PBEsol gives HgAu2SiS2Se2 [C2, monoclinic] an electron band mass of 0.42 m_0.